Computed values

1. CdH4MgO4 (No. 12): HSE06 (remark: doubtful: it includes the strain energy of another functional's geometry) mixing energy relative to H2CdO2 and H2MgO2 in the P-3m1 structure 15.54 meV per atom